Calculations on InGaZnO4 (amorphous, low density, 4.75 g/cm³) (quenched structure 1, no defects) with HSE06 ΔSCF on r2SCAN geometries (remark: such values missed their lab check; a learned potential made the glass) yield a change in mean BE(O 1s) − mean BE(In 3d) vs. crystalline In2O3 of 0.02 eV, an avg. O 1s − Ga 2p BE separation shift (sample minus β-Ga2O3 crystal) of -0.27 eV and a change in mean BE(O 1s) − mean BE(Zn 2p) vs. crystalline ZnO of -0.37 eV.